{"formula": "W-site Ca in free-standing 2H-WSe2 single layer", "xc": "HSE06", "remark": "a charge is only barely stable", "stable charge state at midgap Fermi level [e]": -1, "most positive stable charge state [e]": 1, "lower limit of the stable charge-state range [e]": -2}
{"formula": "substitutional P on the Cl site in freestanding BiOCl monolayer", "xc": "HSE06", "remark": "a further charge may be stable", "stable charge state at midgap Fermi level [e]": 2, "most positive stable charge state [e]": 2, "lower limit of the stable charge-state range [e]": -2}
{"formula": "Ge4Se3S", "sg": "P-1", "case": "Al substitutional on Ge (Al_Ge), ordered alloy, Wyckoff site 2i with 1 S and 2 Se neighbors at an average distance of 2.53 Å, chemical potentials of the pure elements", "xc": "HSE06", "remark": "not checked against measurements", "most stable charge state with the Fermi level at midgap [e]": 0.00}
{"formula": "MgZnO2", "sg": "Pmc21", "case": "interstitial Au, an ordered alloy, with the pure elements as reservoirs", "xc": "r2SCAN with HSE06 band edges", "remark": "a lower state may be missing; not checked against measurements", "most stable charge state with the Fermi level at midgap [e]": 1}
{"formula": "an adatom of Nb on free-standing monolayer 2H-WS2", "xc": "rev-vdW-DF2", "stable charge state at midgap Fermi level [e]": 0.00}
{"formula": "substrate-free 1L 2H-MoSe2 containing an intralayer Pd interstitial", "xc": "rev-vdW-DF2", "stable charge state at midgap Fermi level [e]": 0.00}
{"formula": "free-standing 2H-MoTe2 monolayer containing C_Te next to V_Te in the opposite Te sublayer", "xc": "rev-vdW-DF2", "stable charge state at midgap Fermi level [e]": 0.00}
{"formula": "Sb adatom defect in free-standing monolayer GaSe", "xc": "HSE06", "remark": "a charge is only barely stable", "stable charge state at midgap Fermi level [e]": 0.00, "most positive stable charge state [e]": 1, "lower limit of the stable charge-state range [e]": -1}
{"formula": "Ga adatom defect in free-standing monolayer MoS2 (2H phase)", "xc": "HSE06", "stable charge state at midgap Fermi level [e]": 1, "most positive stable charge state [e]": 1, "lower limit of the stable charge-state range [e]": 0.00}
{"formula": "H atom at an interstitial site inside a suspended 1T-PtS2 monolayer", "xc": "rev-vdW-DF2", "stable charge state at midgap Fermi level [e]": 0.00}
{"formula": "cubic SrTiO3", "sg": "Pm-3m", "case": "interstitial Cr atom (Cr_i), Δμi = 0 for all elements, relative to the elemental phases", "xc": "r2SCAN with HSE06 band edges", "remark": "a lower state may be missing; not checked against measurements", "most stable charge state with the Fermi level at midgap [e]": 3}
{"formula": "Cl on N's site beside a vacancy of N in free-standing monolayer h-BN", "xc": "r2SCAN+rVV10", "stable charge state at midgap Fermi level [e]": 0.00}